Simulation summary

PET-OMat-S (machine-learned potential) predicts that AlCaNi3Zn in P2/m, No. 10 (uniaxially strained by -1.5% along [100], zero transverse strain) has a lowest zone-center optical phonon frequency (negative if imaginary) of 121.4 cm⁻¹.
MACE-MPA-0 (machine-learned potential) gives Co2NbZr2 in Immm, No. 71 a lowest zone-center optical phonon frequency (negative if imaginary) of 95.12 cm⁻¹.
DFT (PBEsol) predicts that AgAl2Ru3Ti2 in I-4m2, No. 119 has a lowest zone-center optical phonon frequency (negative if imaginary) of 131.3 cm⁻¹, a basal-plane ρe-ph at room temperature of 23.27 micro-ohm cm, a phonon resistivity ρph parallel to c at room temperature of 59.07 micro-ohm cm, an EPC constant λ of 0.229 and a mean free path of electrons at room temperature of 7.119 nm.
r2SCAN meta-GGA gives CoCrFePb in F-43m, No. 216 (remark: doubtful) a lowest zone-center optical phonon frequency (negative if imaginary) of -34.24 cm⁻¹.
DFT (PBEsol) gives CuNbO3 in C2/m, No. 12 (+1.6% isotropic strain within the (001) plane) a lowest zone-center optical phonon frequency (negative if imaginary) of 35.54 cm⁻¹.
HISS+SOC predicts that TiMnSb in P4/nmm has a lowest zone-center optical phonon frequency (negative if imaginary) of 122.9 cm⁻¹.
r2SCAN meta-GGA gives Al2SSn in I-42d, No. 122 a lowest zone-center optical phonon frequency (negative if imaginary) of 75.48 cm⁻¹, an orientation-averaged phonon thermal conductivity at room temperature of 10.28 W/m·K, a basal-plane (⊥ c) lattice thermal conductivity at room temperature of 10.43 W/m·K, a lattice thermal conductivity parallel to c (300 K) of 9.970 W/m·K and a directionally averaged lattice thermal conductivity at room temperature without isotope scattering of 10.75 W/m·K.
HSE06 hybrid DFT predicts that F6LiRu in P312, No. 149 (-1.2% isotropic strain within the (0001) plane) has a lowest zone-center optical phonon frequency (negative if imaginary) of 120.8 cm⁻¹.